DFT results

| Crystal | Symmetry | Theory | Highest spin moment of any atom [Bohr magnetons] |
|---|---|---|---|
| FeZnSn2O6 | R3 | r2SCAN meta-GGA | 3.616 |